DFT results

gas-phase dissociation RhCp(cod) → RhCp + cod, cod: 1,5-cyclooctadiene by B2GP-PLYP-D3(BJ)//ωB97X-D3(BJ) (remark: not checked against measurements) -> D_0 4.19 eV
rupture of the Si–O bond in the SiF₂-O moiety of the SiF₂O(SiH₂O)₂ ring (a cluster mimicking strained SiO₂) by HF in aqueous medium, 3 extra explicit H2O, [etchant] = 1 M, associative pathway by r²SCAN-D4/SMD//B3LYP-D4 (remark: this method missed its lab check) -> Gibbs free energy of association of the separated reactants into the reactant complex at 25 °C 16.8 kJ/mol, G_rel of the 1st TS (Si–F formation with 2-fold H transfer, 25 °C, separated reactants as reference) 36.2 kJ/mol, Gibbs free energy change for forming the intermediate adduct from the separated reactants at 25 °C 19.5 kJ/mol, ΔG(TS2, Si–O cleavage + H transfer) vs. separated reactants at 25 °C 33.3 kJ/mol, relative free energy of the product complex (PC) at 25 °C, with the sum of the isolated reactants set to zero 3.8 kJ/mol
atomic O adsorbed on Rh(111) precovered with 9.9 O per nm², 1.01 nm² cell by rev-vdW-DF2 -> nearest surface Rh distance from adsorbate O 1.96 Å
isolated neutral Ar–Ca diatomic system, zero of energy at infinitely separated atoms, lowest electronic state obtained by scalar-relativistic CCSD(T) (remark: not checked against measurements) -> energy relative to the separated atoms at R = 3 Å 0.274 eV, energy relative to the separated atoms at R = 3.25 Å 0.172 eV, energy relative to the separated atoms at R = 3.5 Å 0.103 eV, energy relative to the separated atoms at R = 3.75 Å 0.057 eV, energy relative to the separated atoms at R = 4 Å 0.027 eV